First-principles data

compound	symmetry	system	method	result
hexagonal CaAu3Zn3 (11-20) surface	P63/m, hexagonal	slab thickness = 8.3 Å	HSEsol	work function φ 4.06 eV
tetragonal Cd4HgSe5 (1 0 0) surface	I-4m2, tetragonal	slab thickness = 4.3 Å	GGA-PBEsol	E_surf 0.26 J/m2
tetragonal Na2HgSnSe4	I-4, tetragonal	-	TM	harmonic mean of the directional hole effective masses 0.524 m0
Mn2TiS4	Cm	(010) surface, 4.8 Å film	HSE	net spin moment 0.86 μB/atom
SnGeSe3	P-31m	sheet, 1 layer	vdW-DF3-opt2	density of states within about 0.2 eV of the Fermi energy 0.531 states/eV per atom
cubic Mg3ZnSe4	P-43m, cubic	-	GGA-PBEsol	bulk elastic modulus 51 GPa
trigonal Hf3ZrP4	P3m1, trigonal	neutral vacancy on the P sublattice (site 2 of 4), relative to the pure elements, supercell of 32 atoms	PET-MAD-S 1.6 (machine-learned potential)	formation enthalpy 4.04 eV
Ga3AlP3As	Pmm2	(010) surface, 9.7 Å film	HSE	ionization energy 5.73 eV
monoclinic RaMn2O3	C2/m, monoclinic	neutral O interstitial, 36-atom supercell	GGA-PBEsol	calculated largest gap near E_F 0.231 eV; calculated energy gap between occupied and unoccupied states 0.231 eV
FeRuGa	Pm	-	PET-OMat-S (machine-learned potential)	mixing energy relative to Fe2Ga and Ru2Ga in the Cmcm structure 27.73 meV per atom
Nb5Si3	P63/mcm	Sb substituting for Nb (8-fold site), 1 in 20	r2SCAN+rVV10	density of states within about 0.4 eV of the Fermi energy 0.655 states/eV per atom
tetragonal AuCu2Zn (1 0 0) surface	I-4m2, tetragonal	slab thickness = 7.5 Å	r2SCAN+rVV10	E_surf 1.69 J/m2